Calculations on the reaction Co(acac)* + F* → Co vacancy + CoF(acac)(g) at a top Co atom (originally bonded to 5 F) on CoF2(110) slab (A = 1.25 nm² per surface cell) with rev-vdW-DF2//r2SCAN+rVV10 (remark: not checked against measurements; its electronic state is in doubt) yield an energy to desorb the etch product of 3.09 eV.
Calculations on the reaction Hf(SCH3)4* → Hf vacancy + Hf(SCH3)4(g) at a top Hf atom (originally bonded to 4 O and 3 Cl) on chlorinated monoclinic HfO2(-111), with 9.2 Cl per nm² (1.31 nm² cell) with HSE06-D3(BJ)//r2SCAN+rVV10 (remark: not checked against measurements; includes the strain of a crowded layer; may include a rearrangement of the surface) yield an energy to desorb the etch product of 3.64 eV.
Calculations on the reaction Al(NH3)2* + 3 F* → Al vacancy + AlF3(NH3)2(g) at a top Al atom (originally bonded to 6 F) on α-AlF3(01-12) at its sixfold site (1.92 nm² cell) with HSE06-D3(BJ)//r2SCAN+rVV10 (remark: not checked against measurements; a state may be metastable) yield an energy to desorb the etch product of 4.49 eV.
With r2SCAN+rVV10, we obtain for the reaction Ga(Me2amd)3* → Ga vacancy + Ga(Me2amd)3(g) (Me2amd = N,N'-dimethylacetamidinate) at a top Ga atom (originally bonded to 6 F) on sixfold-coordinated site on GaF3(01-12) (A = 2.01 nm² per surface cell) (remark: not checked against measurements; a state may be metastable) an energy to desorb the etch product of 4.85 eV.
Calculations on the reaction Sn(tfac)4* → Sn vacancy + Sn(tfac)4(g) (tfac = trifluoroacetylacetonate) at a top Sn atom (originally bonded to 5 O and 1 F) on fluorinated rutile SnO2(110), with 9.3 F per nm² (1.29 nm² cell) with RPBE//r2SCAN+rVV10 (remark: not checked against measurements; a state may be metastable; crowded by its periodic images; sensitive to the slab's thickness; the last uptake includes an O atom's return to its site) yield an energy to desorb the etch product of -0.67 eV.
Calculations on the reaction Co(HCOO)2* → Co(HCOO)2(g) at the added Co atom (originally bonded to 3 Co) on Co(0001) with an adatom (1.31 nm² cell) with rev-vdW-DF2//r2SCAN+rVV10 (remark: not checked against measurements; a state may be metastable) yield an energy to desorb the etch product of 3.26 eV.
Calculations on the reaction Zn(dmae)2* → Zn vacancy + Zn(dmae)2(g) (dmae = 2-dimethylaminoethoxide) at a top Zn atom (originally bonded to 5 F) on ZnF2(110) slab (A = 1.65 nm² per surface cell) with RPBE//r2SCAN+rVV10 (remark: not checked against measurements; a state may be metastable) yield an energy to desorb the etch product of 1.18 eV.
Calculations on the reaction Mn(CNCH3)* + 2 Cl* → Mn vacancy + MnCl2(CNCH3)(g) at a top Mn atom (originally bonded to 5 Cl) on MnCl2(10-14) slab (A = 1.58 nm² per surface cell) with rev-vdW-DF2//r2SCAN+rVV10 (remark: not checked against measurements) yield an energy to desorb the etch product of 2.26 eV.
With HSE06-D3(BJ)//r2SCAN+rVV10, we obtain for the reaction ZrBr2* + 2 F* → Zr vacancy + ZrF2Br2(g) at a top Zr atom (originally bonded to 6 F) on ZrF4 in the amorphous phase (A = 1.39 nm² per surface cell) (remark: not checked against measurements; one site of one small amorphous model) an energy to desorb the etch product of 2.39 eV.
Calculations on the reaction ZrI3* + F* → ZrFI3(g) at the added Zr atom (originally bonded to 6 F) on β-ZrF4(100) plus one ZrF4 formula unit (A = 1.54 nm² per surface cell) with r2SCAN+rVV10 (remark: not checked against measurements) yield an energy to desorb the etch product of 1.76 eV.
Calculations on the reaction Cu(OH)2* → Cu vacancy + Cu(OH)2(g) at a top Cu atom (originally bonded to 4 Cl) on CuCl2(001) slab (A = 1.67 nm² per surface cell) with RPBE//r2SCAN+rVV10 (remark: not checked against measurements; a lower magnetic state may exist; a structure isn't fully relaxed; its electronic state is in doubt) yield an energy to desorb the etch product of 2.03 eV.
With RPBE//r2SCAN+rVV10, we obtain for the reaction Sc(OCH3)3* → Sc vacancy + Sc(OCH3)3(g) at a top Sc atom (originally bonded to 6 F) on sixfold-coordinated site on ScF3(100) (A = 1.62 nm² per surface cell) (remark: not checked against measurements; includes a rearrangement of the surface; the vacancy's form may be peculiar to r2SCAN+rVV10) an energy to desorb the etch product of 3.61 eV.
With r2SCAN+rVV10, we obtain for the reaction Mg(CH3CN)* + 2 F* → Mg vacancy + MgF2(CH3CN)(g) at a top Mg atom (originally bonded to 5 F) on MgF2(110) (1.58 nm² cell) (remark: not checked against measurements) an energy to desorb the etch product of 6.38 eV.
Calculations on the reaction Hf(CH3COO)4* → Hf vacancy + Hf(CH3COO)4(g) at a top Hf atom (originally bonded to 6 F; already out on the surface, 6.3 Å from its lattice site) on fluorinated (-111)-oriented slab of monoclinic HfO2 with 18.3 × 10¹⁴ fluorine atoms per cm² (rebuilt surface geometry, in-plane cell area 1.31 nm²) with r2SCAN+rVV10 (remark: not checked against measurements; crowded by its periodic images; includes a rearrangement of the surface; the surface has many rebuilt forms, and lower ones may exist; the surface is metastable, as it has a lower form) yield an energy to desorb the etch product of 4.49 eV.
With rev-vdW-DF2//r2SCAN+rVV10, we obtain for the reaction La(HCOO)* + 2 Cl* → La vacancy + LaCl2(HCOO)(g) at a top La atom (originally bonded to 8 Cl) on LaCl3(10-10) slab (A = 1.96 nm² per surface cell) (remark: not checked against measurements) an energy to desorb the etch product of 4.58 eV.